Calculated properties

cyclic C(CHCH3)CHCHCHCH adsorbed on Al-terminated NiAl(100)
functional: rev-vdW-DF2
remark: this method missed its lab check on binding energies
harmonic free energy of adsorption at 10 Pa and 200 °C: -1.94 eV
harmonic free energy of adsorption at 10 Pa and 300 °C: -1.65 eV
harmonic free energy of adsorption at 10 Pa and 400 °C: -1.35 eV

chd adsorbed on Ir(100), chd: 1,3-cyclohexadiene
functional: optB88-vdW//rev-vdW-DF2
remark: the same calculation in rev-vdW-DF2 missed its lab check on binding energies
harmonic free energy of adsorption at 10 Pa and 200 °C: -1.46 eV
harmonic free energy of adsorption at 10 Pa and 300 °C: -1.17 eV
harmonic free energy of adsorption at 10 Pa and 400 °C: -0.88 eV

AlH2I adsorbed on the (10-11) facet of Ni2Al3 with Al as the terminating layer
functional: optB88-vdW//rev-vdW-DF2
remark: the same calculation in rev-vdW-DF2 missed its lab check on binding energies
harmonic free energy of adsorption at 10 Pa and 200 °C: -1.26 eV
harmonic free energy of adsorption at 10 Pa and 300 °C: -1.00 eV
harmonic free energy of adsorption at 10 Pa and 400 °C: -0.74 eV

CH2CNH adsorbed on the Pt(111) surface
functional: RPBE//rev-vdW-DF2
remark: the same calculation in rev-vdW-DF2 missed its lab check on binding energies
harmonic free energy of adsorption at 10 Pa and 200 °C: 0.54 eV
harmonic free energy of adsorption at 10 Pa and 300 °C: 0.83 eV
harmonic free energy of adsorption at 10 Pa and 400 °C: 1.12 eV